Simulation summary

Q: What does r2SCAN meta-GGA give for CsNaCdO2 (C2/m, monoclinic)?
A: The mean distance d_avg of the 4 nearest atoms from the Na site is 2.268 Å.